Simulation summary

compound & symmetry & system & method & result & measured \\
\hline
RhSbSe$_{4}$ & - & P at the Se position (next to 1 Rh and 2 Sb) in a sheet, 1 in every 24 substituted & PBEsol & calculated widest band gap in the vicinity of the Fermi level 0.539 eV; calculated highest occupied to lowest unoccupied eigenvalue gap 0.000 eV & - \\
CsNaHgTe$_{2}$ & C2/m, No. 12 & As at the Te position, 1 in every 12 substituted & HISS & calculated widest band gap in the vicinity of the Fermi level 1.436 eV; calculated highest occupied to lowest unoccupied eigenvalue gap 1.436 eV; total spin moment m$_{s}$ of the cell 1 μ_B; largest on-site spin moment 0.436 μ_B & - \\
Bi2Ge3O9 & P63/m & Ni substituting for Ge, 1 in 6 & PBEsol & calculated widest band gap in the vicinity of the Fermi level 1.698 eV; calculated highest occupied to lowest unoccupied eigenvalue gap 0.088 eV & - \\
β-PbO$_{2}$ & - & Si at the Pb position, 1 in every 8 substituted & sX-LDA & calculated widest band gap in the vicinity of the Fermi level 0.310 eV; calculated highest occupied to lowest unoccupied eigenvalue gap 0.310 eV & undoped PbO2 (β, P42/mnm): optical gap = 1.7 eV \\